Crystal	Space group	System	Functional	Remark	Result	observed
BaSrGa4Te8	C2	+0.75% uniaxial strain along [001]	PBEsol	-	atomic volume 32.7 Å³/atom	-
rhombohedral AlB₅N₆	#155	-2% (0001) biaxial strain	LDA	doubtful	conduction-band effective mass 1.02 mₑ	-
trigonal Si₄C₃Ge	#156	at p = 4.5 GPa	rev-vdW-DF2	-	atomic volume 12.6 Å³/atom	-
half-Heusler ScPdSb	-	-	LDA	-	directionally averaged hole effective mass (harmonic mean) 0.322 mₑ; shear modulus (VRH average) 53.53 GPa; E_Hill 139.8 GPa; C11 176.1 GPa; C12 91.85 GPa	-
orthorhombic HfSnS₄	#74	-	HSE06@PBE	-	theoretical bandgap energy 1.17 eV	-
HfTi3O8	Immm	+2.25% biaxial strain in the (001) plane, other dimensions held	PET-OMat-S (machine-learned potential)	-	strain energy Es 19.91 meV/atom; average in-plane stress (tensile positive) 12.00 GPa	-
rock-salt zinc telluride	-	-	PBE	-	DOS near EF (about ±0.2 eV) 0.506 states/eV per atom; average band velocity magnitude at EF 6.240 10⁵ m/s; shear modulus (VRH average) 20.68 GPa; E_Hill 55.13 GPa; C11 90.91 GPa; C12 36.98 GPa	ZnTe (F-43m): shear modulus 23 GPa (polycrystal, 298 K), Young's modulus 61 GPa (literature aggregate value)
hexagonal WVS₄	#187	shear strain of +3% between the [0001] and [112̄0] directions	PBEsol	-	DOS near EF (about ±0.2 eV) 0.417 states/eV per atom; spin polarization around the Fermi energy -22.84 %; maximum local spin moment 0.420 μ_B	-